Computed values

crystal & symmetry & system & method & shear modulus [GPa] & Young's modulus [GPa] & measured \\
\hline
rhombohedral CaPb$_{2}$Sb$_{2}$ & R$\bar{3}$m & - & r2SCAN & 18 & 46 & - \\
tetragonal ZrNi$_{4}$As$_{2}$ & P4$_{2}$/mnm & - & r2SCAN & 72 & 192 & - \\
Mo3Ir & Pm-3n & - & r2SCAN & 118 & 313 & - \\
orthorhombic Hf$_{2}$TiO$_{6}$ & Pbcn & - & r2SCAN & 74.1 & 194 & - \\
orthorhombic ordered ScTe$_{0.25}$S$_{0.75}$ & Cmmm & spin-paired calculation & r2SCAN & 52.4 & 132 & - \\
cubic NaTl$_{2}$InF$_{6}$ & Fm$\bar{3}$m & - & r2SCAN & 23 & 59 & - \\
orthorhombic ZrTaN$_{3}$ & Ibca & - & r2SCAN & 125 & 321 & - \\
tetragonal Ba$_{2}$BeN$_{2}$ & I4/mmm & - & r2SCAN & 16 & 45 & - \\
tetragonal ThFeSi$_{3}$ & I4mm & - & r2SCAN & 79.3 & 199 & - \\
orthorhombic PdSn$_{4}$ & Ccce & - & PBEsol & 26 & 69 & - \\
TbFe4Al8 & I4/mmm, tetragonal & - & r2SCAN & 89 & 214 & - \\
monoclinic Ca$_{2}$LaTaO$_{6}$ & Pc & - & r2SCAN & 67 & 174 & - \\
orthorhombic Bi$_{2}$SeS$_{2}$ & Pnma & - & r2SCAN+rVV10 & 12 & 33 & - \\
RbSr(CO3)F & P-6m2 & - & r2SCAN & 25 & 63 & - \\
tetragonal MgBeSi$_{2}$As$_{4}$ & I$\bar{4}$ & - & r2SCAN & 44 & 109 & - \\
tetragonal Ca$_{4}$MnO$_{5}$ & I4/m & - & r2SCAN+U & 79 & 195 & - \\
Ho5Ir2O12 & C2/m & - & r2SCAN & 72 & 190 & - \\
tetragonal CaMgSi & P4/nmm & - & r2SCAN & 40 & 96 & - \\
beta-SiC & - & - & r2SCAN & 203 & 470 & shear modulus = 168 GPa (β, ZnS type), Young's modulus = 450 GPa (polycrystal, CVD, average of commercial grades) \\
Bi6O8S & R-3 & - & r2SCAN & 22 & 47 & - \\
Cu2MnSiTe4 & I-42m & - & r2SCAN & 23 & 60 & - \\
monoclinic Ag$_{2}$HgSnSe$_{2}$S$_{2}$ & C2 & - & r2SCAN+rVV10 & 12 & 33 & - \\
orthorhombic Ti$_{4}$NbIn$_{3}$ & Cmmm & - & r2SCAN & 55 & 144 & - \\
Ti2PdC & P63/mmc & - & r2SCAN & 61 & 166 & - \\
Na3Mg(CO3)(PO4) & P21/m & - & r2SCAN+U & 22.1 & 60 & - \\
monoclinic Co$_{5}$Ir$_{3}$ & C2/c & - & r2SCAN & 115 & 301 & - \\
tetragonal CdGa$_{2}$SnAs$_{4}$ & I$\bar{4}$ & - & r2SCAN & 35 & 88.9 & - \\
orthorhombic ZnInAlO$_{4}$ & Cmcm & - & r2SCAN & 70 & 185 & - \\
monoclinic Ti$_{2}$NbC & C2/m & - & r2SCAN & 57 & 152 & - \\
KNa3Al4Si4O16 & P21 & - & r2SCAN+rVV10 & 43 & 102 & KNa3Al4Si4O16 (nepheline, hexagonal, P63): shear modulus = 33.2 GPa (298 K, Hill average from measured single-crystal stiffnesses, ultrasonic pulse) \\
tetragonal CsLiZnO$_{2}$ & I$\bar{4}$m2 & - & r2SCAN & 29 & 75 & - \\
orthorhombic Sc$_{3}$NiC$_{4}$ & Immm & - & r2SCAN & 132 & 320 & - \\